LuNiC<sub>2</sub> (lutetium nickel carbide) (Amm2) | r2SCAN (remark: not checked against measurements; the lattice has imaginary phonons at 295 K in one or more functionals) | PDOS_C-p(E<sub>F</sub>)/ΣPDOS(E<sub>F</sub>): 28 %
Hf0.5Zr0.5O2/SiO2 on Si(001), Si dangling bond (backed by two Si and one O) (charge 0; spin moment 1 μB; 0.6 Å into the Si from the Si/SiO2 interface at the channel's upper face; nearest its centre are Si at 0.0 Å, O at 1.7 Å and Si at 2.3 Å) in a stack | PBEsol on HSE06 geometries (remark: atoms' shifts narrowly missed their lab check; one small model of the interface) | defect-induced initial-state ΔE<sub>B</sub>(Si 2p) for one atom at a distance of 4.0 Å from the defect center: 0.01 eV
reaction CH<sub>3</sub>C(O)<sub>2</sub>CHC(CH<sub>2</sub>)O* + O* → CH<sub>3</sub>C(O)<sub>2</sub>CHC(CH)O* + OH* on the Mo(110) surface | harmonic transition-state theory on RPBE//rev-vdW-DF2 | log10 of the forward rate constant in s⁻¹ at 200 °C, per site at unit coverages: -3.1 | log10 of the forward rate constant in s⁻¹ at 300 °C, per site at unit coverages: -0.3 | log10 of the forward rate constant in s⁻¹ at 400 °C, per site at unit coverages: 1.7 | log10 of the reverse rate coefficient in s⁻¹ per surface site at 300 °C, for unit coverages of the reacting species: 6.7
electron-impact ion-pair formation from gas-phase AsFBr<sub>2</sub> giving AsFBr⁺ and Br⁻ | PBE0-D3(BJ)//ωB97X-D3(BJ) (remark: not checked against measurements) | thermochemical onset at 0 K: 8.18 eV